Calculated properties

aqueous cleavage of the Si-O bond of Si((CH2)3NH2)(OH)2-OSiH3 (a cluster model of a low-k film or a silane's monolayer) by HF, microsolvated by 3 extra waters, 1 mol/L etchant, associative route / r2SCAN-D4/SMD//B3LYP-D4 (remark: this method missed its lab check; the change with temperature is unreliable) / log10(k$_{Eyring}$/s⁻¹) per bond at 80 °C with 1 mol/L etchant: 4.6
reaction Mo((CH3)3CN)2(N(CH3)2)2(g) + 2 SiCl4(g) + 5 H2(g) → MoSi2(s) + 2 CH3C(CH2)CH3(g) + 2 CH3NCH2(g) + 8 HCl(g) + 2 NH3(g) / RPBE//rev-vdW-DF2 (remark: this method missed its lab check, putting depositions too far uphill) / ΔE$_{el}$ for the reaction: 5.11 eV / reaction free energy at 200 °C with each gas at 1 bar: 0.27 eV / reaction free energy at 300 °C with each gas at 1 bar: -0.71 eV / reaction free energy at 400 °C with each gas at 1 bar: -1.68 eV